DFT results

- GeSc4Se7 in P-3m1: HSE06 hybrid DFT calculated energy band gap 1.63 eV
- K4Mg2SnSi in Amm2: evGW@r2SCAN calculated energy band gap 0.67 eV
- C14H14N4O4 in P-1: HSE06+D3 calculated energy band gap 3.17 eV
- MnZn2WO6 in P1, spins parallel: HSE06 hybrid DFT calculated energy band gap 2.17 eV
- NpPt2 in Fd-3m: HSE12s calculated energy band gap 0.00 eV
- Fe2Co4Pd in R3m: TM calculated energy band gap 0.00 eV
- C5H4N2O3Te2 in P-1: N12-SX calculated energy band gap 2.69 eV
- Ta4VW in P4mm: HSE06 hybrid DFT calculated energy band gap 0.00 eV
- KPH in P1, +1.5% uniaxial strain along [100]: HSE06 hybrid DFT calculated energy band gap 2.83 eV
- ZnGaF5 in Immm: DFT (PBEsol) calculated energy band gap 3.69 eV
- BaCaBiBr in R-3m, -4.5% uniaxial strain along [1-100]: TPSSh calculated energy band gap 2.24 eV
- Ag3CoCu6Al2 in Cm: HSE06 hybrid DFT calculated energy band gap 0.00 eV
- Mg4ZnTe5 in R-3m: HSE06 hybrid DFT calculated energy band gap 0.34 eV
- Al6NP4As in P3m1, at 6 GPa: M06-SX calculated energy band gap 1.23 eV
- NaLiBeGeSe4 in I-4, +1% uniaxial strain along [001], other dimensions held: SCAN0 calculated energy band gap 3.96 eV
- LiRhSe2 in P-3m1, at 4 GPa: HSE06 hybrid DFT calculated energy band gap 1.00 eV
- Cd2Zn5S4Se3 in R3m: r2SCAN meta-GGA calculated energy band gap 1.30 eV
- tantalum diselenide in R-3m: rSCAN calculated energy band gap 0.00 eV; vs observed: TaSe2 (2H, P63/mmc): band gap 0 eV (a metal, no gap)
- NbTaSi3C5 in P3m1: DFT-LDA calculated energy band gap 0.00 eV
- BaFePtP2 in F222, -3% uniaxial strain along [110]: HSE12 calculated energy band gap 0.00 eV
- Sc4FeZn3 in P4/mmm: DFT-LDA calculated energy band gap 0.00 eV
- TaIr3 in I4/mmm: DFT-LDA calculated energy band gap 0.00 eV
- ZrPb in I41/amd: DFT (PBEsol) calculated energy band gap 0.00 eV
- Ti2Si5C7 in R3m, -2.25% biaxial strain in the (0001) plane: HSE06 hybrid DFT calculated energy band gap 1.50 eV
- Sn2H2Cl4 in P21/c, at 2 GPa: HSE06 hybrid DFT calculated energy band gap 4.22 eV
- RbTlZn2P2 in P-3m1: HSE06 hybrid DFT calculated energy band gap 1.10 eV
- Ba3ZnAs2O in P4/mmm, at 1 GPa: PBE0 calculated energy band gap 1.76 eV
- InYAl2N4 in P3m1: evGW@r2SCAN calculated energy band gap 2.66 eV
- B3N2P in Fmm2: HSE06+D3(BJ) calculated energy band gap 1.22 eV
- cesium sodium scandium chloride double perovskite in Fm-3m, +2% biaxial strain in the (001) plane, other dimensions held: HSE06 hybrid DFT calculated energy band gap 5.54 eV
- ZrSn3Se8 in P-3m1: PBEsol0 calculated energy band gap 1.53 eV
- Ga3In3P2Sb4 in Cm, -3% biaxial strain in the (001) plane: PBE0 calculated energy band gap 0.84 eV